DFT results

compound	symmetry	case	measured	method	remark	result
In₅AgTe₈	#111	-	-	r²SCAN	signs depend on the cell's orientation	second-harmonic coefficient (d14) -137 pm/V
AgCr2Se4	Fd-3m	at 600 K	-	r²SCAN	metallic, and in good metals electrons carry most of the heat; the lattice part leaves out scattering by electrons, so may be too high	lattice thermal conductivity 2.4 W/(m K); isotopically pure lattice thermal conductivity 2.4 W/(m K); lattice thermal conductivity in 100 nm grains 1.7 W/(m K); lattice thermal diffusivity 1.3 mm²/s; isochoric heat capacity 1.88 MJ/(m³ K); heat capacity weighted anharmonic linewidth percent of frequency 2.7
NiP2O6	C2/c	at 600 K	-	r²SCAN+U	-	frequency below which heat is carried (50%) 58 cm-1; frequency below which heat is carried (90%) 257 cm-1
WAl₂Sr₃O₉	#164	-	-	r²SCAN	-	strongest infrared line 303 cm-1; strongest infrared line's intensity 4010 km/mol; total infrared intensity 15569 km/mol; highest polar longitudinal frequency 825 cm-1
kieserite (MgSO₄·H₂O)	-	-	formation enthalpy -382.9 kcal/mol for MgSO4(H2O)1, or -1.845 eV/atom (298 K, crystalline)	r²SCAN	-	formation energy -1.8 eV per atom
SnTiSr₂O₆	#12	-	-	r²SCAN	-	nearest neighbours (Ti–O) 1.96 Å; nearest neighbours (Sn–O) 2.05 Å; nearest neighbours (Sr–O) 2.54 Å
Mn₂CaO₄	#57	300 K	-	r²SCAN+U	-	frequency below which heat is carried (50%) 80 cm-1; frequency below which heat is carried (90%) 362 cm-1
Mg3ZnO4	Pmmm	-	-	r²SCAN	-	isochoric specific heat at 298 K 0.754 J/(g K)